Calculated properties

According to rev-vdW-DF2//r²SCAN+rVV10, the reaction H2O(g) → O(surface) + H2(g) on Ge(100)-(2×1) with each dimer capped by two Cl, one per atom, plus 6.3 adsorbed O per nm² (A = 1.28 nm² per surface cell) (remark: r2SCAN+rVV10 missed its lab check on metals; a rebuilt layer, which a real surface needn't reach) has a mean energy of reaction for building up this coverage from zero of 0.03 eV.
At the HSE06//r²SCAN+rVV10 level, the reaction HF(g) → HF(surface, split or whole) on Si(111)-(2×2) adatom/rest-atom model + 3.9 HF/nm² (adsorbed on the bare surface) (A = 1.53 nm² per surface cell) (remark: r2SCAN+rVV10 missed its lab check on metals; a rebuilt layer, which a real surface needn't reach) shows a mean energy of reaction for building up this coverage from zero of -2.76 eV and a mean differential reaction energy over the coverage step from 2.0 per nm² to this coverage of -2.33 eV.